K₂Sr₂TeO₆ in C2/m, #12 was studied in r2SCAN meta-GGA, where its theoretical minimum direct energy gap equals 3.01 eV and its bandgap calculated with spin–orbit coupling (SOC) equals 2.95 eV.
Within HSE06 hybrid DFT, ZnHCl in P2₁/c, #14 is found to have a theoretical minimum direct energy gap of 5.23 eV and a bandgap calculated with spin–orbit coupling (SOC) of 5.13 eV.
Sm₃CBr₅ in P1̄, #2 was studied in HSE06 hybrid DFT (remark: 4f levels left out), where its theoretical minimum direct energy gap equals 0.93 eV.
NaTlCa₂Cl₆ in R3, #146 was studied in HSE06 hybrid DFT, where its theoretical minimum direct energy gap equals 5.30 eV, its bandgap calculated with spin–orbit coupling (SOC) equals 5.06 eV and its theoretical direct gap E_g,dir with spin-orbit coupling included equals 5.06 eV.
Within GW (G₀W₀@r2SCAN), CaZrGe₂O₇ in C2, #5 is found to have a theoretical minimum direct energy gap of 6.83 eV, a renormalisation factor Z at the valence-band maximum of 0.78, a Z factor at the conduction band edge of 0.84, a bandgap calculated with spin–orbit coupling (SOC) of 6.83 eV and a theoretical direct gap E_g,dir with spin-orbit coupling included of 6.83 eV.
Within r2SCAN+U, Zn₃Mn₂O₇ in Cmc2₁, #36 is found to have a theoretical minimum direct energy gap of 0.97 eV.
Within HSE06 hybrid DFT, Sr₄AsNTe in Cmcm, #63 is found to have a theoretical minimum direct energy gap of 1.33 eV, a bandgap calculated with spin–orbit coupling (SOC) of 1.13 eV and a theoretical direct gap E_g,dir with spin-orbit coupling included of 1.32 eV.
Within HSE06 hybrid DFT, LaGaGe₂O₇ in P2₁/c, #14 is found to have a theoretical minimum direct energy gap of 5.13 eV and a bandgap calculated with spin–orbit coupling (SOC) of 4.95 eV.
CsRbGd₂Te₄ in P6̄m2, #187 was studied in r2SCAN+rVV10, where its theoretical minimum direct energy gap equals 1.65 eV and its bandgap calculated with spin–orbit coupling (SOC) equals 1.39 eV.
Within HSE06 hybrid DFT, Na₃Y₂PuSe₆ in C2/m, #12 is found to have a theoretical minimum direct energy gap of 2.56 eV.
Within HSE06 hybrid DFT, Np₂H₂Br₃Cl in P3m1, #156 is found to have a theoretical minimum direct energy gap of 2.96 eV.
C₁₅H₁₆N₂ in P1̄, #2 was studied in HSE06 hybrid DFT, where its theoretical minimum direct energy gap equals 3.92 eV and its bandgap calculated with spin–orbit coupling (SOC) equals 3.72 eV.